First-principles data

We ran transition-state theory on optB88-vdW//r2SCAN+rVV10 on the reaction CoCp(CO)2 → Co(C5H5)(CO)* + CO* (CoCp(CO)2 = dicarbonyl(cyclopentadienyl)cobalt) at a full inhibitor layer of butanethiol (bound by BuSH → C4H9S* + ½ H2; 5.7 per nm²), less one molecule per cell, on bare Ru(0001) surface (at a gas pressure of 10 Pa, in a 1.57 nm² simulation cell) (remark: not checked against measurements; from a constrained structure, not a true saddle; its electronic state is in doubt; the inhibitors move aside, over an unknown barrier; the top may be a constrained point on the way into the layer; with estimated vibrations) and found that its log10 of the net rate per site in s⁻¹, ignoring competing reactions (150 °C) is -9.3, its log10 of the net rate per site in s⁻¹, ignoring competing reactions (250 °C) is -7.8 and its log10 of the net rate per site in s⁻¹, ignoring competing reactions (350 °C) is -6.7.
When the reaction [C2H2O2]H* + RuO4 → [C2H2O2]ORuO2(OH)* at a full inhibitor layer of acetic acid (bound by AcOH + OH* → C2H3O2* + H2O; 0.7 per nm²) on SiOCH model surface of methylated a-SiO2 (2.8 Si-CH3/nm², 1.4 OH/nm²) (at a gas pressure of 10 Pa, in a 1.45 nm² simulation cell) is calculated with transition-state theory on HSE06-D3(BJ)//r2SCAN+rVV10 (remark: not checked against measurements; its electronic state is in doubt; one patch of a glass that a learned potential made; the product can fall back, so it assumes a further step that takes 1 s; the slab may have a lower form; with estimated vibrations), the log10 of the net rate per site in s⁻¹, ignoring competing reactions (150 °C) is -8.7, the log10 of the net rate per site in s⁻¹, ignoring competing reactions (250 °C) is -7.0 and the log10 of the net rate per site in s⁻¹, ignoring competing reactions (350 °C) is -5.9.